First-principles data

the gas-phase reaction dmbd → CH3C(CH2)CCH2 + CH3, dmbd: 2,3-dimethylbutadiene
functional: a collision-limit estimate on ωB97M-V//PBE0-D3(BJ) with Lindemann falloff
remark: not checked against measurements
decadic logarithm of the maximum rate coefficient in s⁻¹ at 300 °C in 100 Pa of N$_{2}$: -14.6

gas-phase reaction Ru(dmpd)2 → Ru(CH3C(CH2)CHC(CH2)CH2)(dmpd) + H, dmpd: 2,4-dimethylpentadienyl
functional: a collision-limit estimate on ωB97M-V//PBE0-D3(BJ) with Lindemann falloff
remark: not checked against measurements
decadic logarithm of the maximum rate coefficient in s⁻¹ at 300 °C in 100 Pa of N$_{2}$: -18.5